Formula, Symmetry, Theory, ρ [g/cm^3], Formation energy ΔEcp relative to the most competing phases [meV atom⁻¹], Crystal binding energy relative to isolated atoms [eV atom⁻¹]
Rb2ZnO2, Ibam, r²SCAN+rVV10, 4.85, -15, 3.28